First-principles data

A Ga atom (bonded to 4 O and 1 H; to 5 O without the defect; 2.02 Å from the defect) at an O vacancy holding one H (charge +1; as H on metal; the missing O was bonded to 3 Ga; nearest metals Ga at 1.9 Å, Ga at 2.0 Å, Ga at 2.1 Å, Ga at 3.0 Å and Ga at 3.5 Å) in a-Ga-Zn-O (cation ratio Ga:Zn = 5:1) was studied in r2SCAN meta-GGA (remark: such values missed their lab check; a learned potential made the glass), where its ⁷¹Ga QCC (C_Q) equals -21.0 MHz and its quadrupole asymmetry parameter η equals 0.83. Within r2SCAN with semicore states, a Ga atom (bonded to 4 O at 1.82 to 1.87 Å) in amorphous InGaZnO_x (In/Ga/Zn molar ratio 2/3/1) (defect-free, quenched sample 4) (remark: such values missed their lab check; a learned potential made the glass) is found to have a ⁷¹Ga QCC (C_Q) of 17.7 MHz. Within r2SCAN meta-GGA, a Ga atom (with a share of the trapped electrons; neighbours O at 1.85, 1.89 and 1.97 Å; nearest metal Ga at 2.44 Å; 5.19 Å from the defect) at interstitial H (charge -1; as a hydroxyl; nearest metals Ga at 2.4 Å, Ga at 2.5 Å, Ga at 2.6 Å, Ga at 2.6 Å and Ga at 2.9 Å) in amorphous Ga2O3 (remark: such values missed their lab check; a learned potential made the glass; metals trap two of the electrons; includes a lasting rearrangement of the glass) is found to have a ⁷¹Ga QCC (C_Q) of 27.2 MHz and a quadrupole asymmetry parameter η of 0.83. A Ga atom (bonded to 4 O; 3.56 Å from the defect) at an O vacancy (charge +2; the missing O was bonded to 1 In and 2 Ga; nearest metals Ga at 1.7 Å, Ga at 2.3 Å, In at 2.5 Å, Ga at 3.0 Å and Ga at 3.2 Å) in a-In-Ga-O (cation ratio In:Ga = 1:5) was studied in r2SCAN meta-GGA (remark: such values missed their lab check; a learned potential made the glass; the sign means little, as η is near 1), where its ⁷¹Ga QCC (C_Q) equals 7.1 MHz and its quadrupole asymmetry parameter η equals 0.91. A Ga atom (bonded to 4 O; 2.94 Å from the defect) at an O vacancy holding one H (charge +1; as H on metal; the missing O was bonded to 3 Ga; nearest metals Ga at 1.7 Å, Ga at 2.0 Å, Ga at 2.3 Å, Ga at 3.3 Å and In at 3.5 Å) in a-In-Ga-O (cation ratio In:Ga = 1:1) was studied in LAK on r2SCAN geometries (remark: such values missed their lab check; a learned potential made the glass; the sign means little, as η is near 1), where its ⁷¹Ga QCC (C_Q) equals 13.8 MHz. A Ga atom (bonded to 4 O at 1.81 to 1.99 Å) in a-Ga-Zn-O (cation ratio Ga:Zn = 1:1) (defect-free, quenched sample 4) was studied in r2SCAN with semicore states (remark: such values missed their lab check; a learned potential made the glass), where its ⁷¹Ga QCC (C_Q) equals 31.7 MHz. Within r2SCAN meta-GGA, a Ga atom (bonded to 4 O; to 5 O without the defect; 3.38 Å from the defect) at an O vacancy (charge 0; the missing O was bonded to 1 In and 2 Ga; nearest metals In at 1.5 Å, Ga at 1.9 Å, In at 3.2 Å, Ga at 3.2 Å and Ga at 3.4 Å) in a-In-Ga-O (cation ratio In:Ga = 2:1) (remark: such values missed their lab check; a learned potential made the glass; includes a lasting rearrangement of the glass; the sign means little, as η is near 1) is found to have a ⁷¹Ga QCC (C_Q) of -19.0 MHz and a quadrupole asymmetry parameter η of 0.99. Within LAK on r2SCAN geometries, a Ga atom (bonded to 4 O; 2.87 Å from the defect) at interstitial H (charge -1; as H on metal; nearest metals In at 1.9 Å, In at 2.2 Å, Ga at 2.9 Å, Zn at 2.9 Å and In at 3.1 Å) in amorphous In-Ga-Zn oxide (In:Ga:Zn = 10:1:1) (remark: such values missed their lab check; a learned potential made the glass; usually not the lowest form at this charge) is found to have a ⁷¹Ga QCC (C_Q) of -17.3 MHz. Within r2SCAN meta-GGA, a Ga atom (bonded to 4 O; 2.57 Å from the defect) at an O vacancy holding one H (charge +1; as H on metal; the missing O was bonded to 1 In and 2 Ga; nearest metals Ga at 1.6 Å, Ga at 2.8 Å, In at 2.8 Å, In at 2.9 Å and Zn at 3.2 Å) in amorphous InGaZnO_x (In/Ga/Zn molar ratio 1/2/1) (remark: such values missed their lab check; a learned potential made the glass) is found to have a ⁷¹Ga QCC (C_Q) of 26.2 MHz and a quadrupole asymmetry parameter η of 0.85. Within LAK on r2SCAN geometries, a Ga atom (bonded to 4 O; 3.47 Å from the defect) at an O vacancy (charge 0; the missing O was bonded to 2 Ga and 2 Zn; nearest metals Ga at 1.5 Å, Zn at 1.6 Å, Zn at 2.3 Å, Ga at 2.7 Å and Ga at 3.5 Å) in amorphous InGaZnO_x (In/Ga/Zn molar ratio 1/3/6) (remark: such values missed their lab check; a learned potential made the glass) is found to have a ⁷¹Ga QCC (C_Q) of -20.5 MHz. Within r2SCAN meta-GGA, a Ga atom (bonded to 4 O; to 5 O without the defect; 2.18 Å from the defect) at an O vacancy with one H 2.1 Å away (charge +1; as H on metal; the missing O was bonded to 3 Ga; the metals nearest to the vacant site are Ga at 1.9 Å, Ga at 2.2 Å, Ga at 2.4 Å, Zn at 2.6 Å and Zn at 2.7 Å) in a-Ga-Zn-O (cation ratio Ga:Zn = 1:2) (remark: such values missed their lab check; a learned potential made the glass) is found to have a ⁷¹Ga QCC (C_Q) of -12.6 MHz and a quadrupole asymmetry parameter η of 0.33. Within LAK on r2SCAN geometries, a Ga atom (bonded to 4 O; 2.89 Å from the defect) at an O vacancy (charge 0; the missing O was bonded to 2 In and 1 Ga; nearest metals In at 1.3 Å, In at 1.8 Å, Ga at 2.9 Å, Zn at 3.3 Å and Zn at 3.5 Å) in amorphous In-Ga-Zn oxide (In:Ga:Zn = 1:3:2) (remark: such values missed their lab check; a learned potential made the glass) is found to have a ⁷¹Ga QCC (C_Q) of 26.2 MHz. Within LAK on r2SCAN geometries, a Ga atom (bonded to 4 O at 1.78 to 1.88 Å) in amorphous In-Ga-Zn oxide (In:Ga:Zn = 3:1:1) (defect-free, quenched sample 6) (remark: such values missed their lab check; a learned potential made the glass) is found to have a ⁷¹Ga QCC (C_Q) of 12.7 MHz. A Ga atom (bonded to 4 O; 3.08 Å from the defect) at interstitial H (charge +1; as a hydroxyl; nearest metals In at 2.7 Å, In at 2.8 Å, Zn at 2.9 Å, Zn at 2.9 Å and Ga at 3.1 Å) in amorphous InGaZnO_x (In/Ga/Zn molar ratio 1/1/2) was studied in r2SCAN meta-GGA (remark: such values missed their lab check; a learned potential made the glass), where its ⁷¹Ga QCC (C_Q) equals -12.5 MHz and its quadrupole asymmetry parameter η equals 0.71. Within r2SCAN meta-GGA, a Ga atom (with a share of the trapped electrons; neighbours O at 1.87, 1.90 and 1.91 Å; nearest metal Ga at 2.41 Å; 2.29 Å from the defect) at interstitial H (charge -1; as a hydroxyl; nearest metals Ga at 2.3 Å, Zn at 2.5 Å, Ga at 2.7 Å, Zn at 2.8 Å and Ga at 2.9 Å) in a-Ga-Zn-O (cation ratio Ga:Zn = 2:1) (remark: such values missed their lab check; a learned potential made the glass; metals trap two of the electrons) is found to have a ⁷¹Ga QCC (C_Q) of -25.1 MHz and a quadrupole asymmetry parameter η of 0.37. A Ga atom (bonded to 4 O; 2.79 Å from the defect) at interstitial H (charge -1; as H on metal; nearest metals Ga at 1.6 Å, Zn at 1.8 Å, Ga at 2.8 Å, Ga at 2.9 Å and In at 3.1 Å) in amorphous InGaZnO_x (In/Ga/Zn molar ratio 1/4/1) was studied in HSE06 on r2SCAN geometries (remark: such values missed their lab check; a learned potential made the glass; usually not the lowest form at this charge; includes a lasting rearrangement of the glass), where its ⁷¹Ga QCC (C_Q) equals 17.9 MHz.